Calculated properties

Q: What does HSE06+MBD-FI (on r2SCAN+U+rVV10's structures) give for Cu(NO3)2 (P21/c, no. 14) (scheme: MBD-FI, parts: layers)?
A: The HSE06 exfoliation energy per unit area with many-body dispersion (MBD-FI) is 6.5 meV Å⁻².

Task: estimate the DFT-r2SCAN result for AgCu3I4 (I-42m, no. 121).
Answer: shear elastic modulus 12 GPa and E 32 GPa

Task: estimate the DFT-HSE06 result for K2ZnSb(SH)S3 (P-1, no. 2).
Answer: calculated band-gap energy 3.69 eV

Q: What does RPBE give for a (100)-oriented Pd2Te3S surface (Cm, no. 8) (remark: relaxed again to a volume 9% larger than its try's)?
A: The O adsorption energy (RPBE) is 1.31 eV, the energy of adsorption of OH (GGA-RPBE) is 1.00 eV and the RPBE-calculated ΔE_ads(O) − ΔE_ads(OH) is 0.31 eV.

Task: estimate the r2SCAN+rVV10 result for Be2GeSiAs4 (C2).
Answer: net spin moment 0.00 μB per atom

Q: What does DFT-r2SCAN give for Rh4GeAs3 (Pm, no. 6)?
A: The calculated band-gap energy is 0.00 eV.

Q: What does DFT-r2SCAN give for the (010) face of Na7O2(PO4) (P21, no. 4)?
A: The γ_surf is 0.58 J m⁻².

Task: estimate the DFT-r2SCAN result for a (111)-oriented MgVRuIr surface (F-43m, no. 216).
Answer: γ_surf 2.83 J m⁻²

Q: What does DFT-r2SCAN give for BeIn2SiO6 (P21/c, no. 14)?
A: The D_calc is 5.56 g/cm3, the E_hull (compound itself excluded from the hull) is 65 meV atom⁻¹ and the cohesive energy is 5.41 eV atom⁻¹.

Q: What does r2SCAN+rVV10 give for a (0001)-oriented K4Ba5Pt4Zn4C12 surface (P-3m1, no. 164)?
A: The γ_surf is 0.19 J m⁻².

In experiments on CaB2O4 (Pbcn), the density is 2.7 g/cm³ (orthorhombic).
Task: estimate the DFT-r2SCAN result for CaB2O4 (Pbcn).
Answer: D_calc 2.72 g/cm3, E_hull (compound itself excluded from the hull) 17 meV atom⁻¹ and cohesive energy 6.58 eV atom⁻¹

Task: estimate the r2SCAN+rVV10 result for MgTe (P3m1, no. 156).
Answer: net spin moment 0.00 μB per atom

Q: What does DFT-r2SCAN give for a (112)-oriented Zr9S2 surface (I41/amd, no. 141)?
A: The work function φ is 3.61 eV.

Task: estimate the DFT-HSE06 result for gamma-AlO(OH) (Cmc21, no. 36).
Answer: calculated direct gap Eg^dir 7.24 eV

Q: What does DFT-r2SCAN give for PdSn2 (F-43m, no. 216)?
A: The D_calc is 8.44 g/cm3, the E_hull (compound itself excluded from the hull) is 57 meV atom⁻¹, the cohesive energy is 3.82 eV atom⁻¹ and the total DOS at the Fermi energy is 0.29 per eV per atom.

Q: What does r2SCAN+rVV10 give for the (21-31) surface of LiPtSc6I12 (R-3) (remark: may be polar)?
A: The γ_surf is 0.27 J m⁻².